First-principles data

Crystal; Space group; Theory; Remark; Highest-frequency Γ mode without LO–TO splitting [1/cm]
BiVF6; Fm-3m; PET-OMat-S (machine-learned potential); without LO-TO splitting; 597